First-principles data

Ti<sub>8</sub>O<sub>13</sub> (R-3) by DFT-HSE06 → V/N 11.9 Å^3/atom